We ran MS0 on Cd6S4TeSe (C2) (remark: doubtful: it includes the strain energy of another functional's geometry) and found that its energy relative to the composition-weighted average of Cd3S2Se and Cd3S2Te in their C2/c forms is 1.974 meV/atom.